DFT results

| Compound | System | Theory | Remark | Transition level above valence band of Ge (+1/0) [eV] | Transition level above valence band of Ge (0/-1) [eV] |
|---|---|---|---|---|---|
| interstitial H near the interface of GeO2 on Ge(001) | 0.3 Å into the amorphous GeO2 from interface 1, bonded to 1 O at charge +1, bonded to 1 Ge at charge -1 | HISS | one site in one model; one charge is only metastable; includes a wider rearrangement of the stack; the H stays a proton, with its electrons on the stack's own atoms; not converged with the cell's size; the same calculation in HSE06 missed its lab check | 1.89 | -0.37 |